DFT results

## TiPtS4 (space group P-3m1)
rev-vdW-DF2 results
calculated band gap Eg: 0.0 eV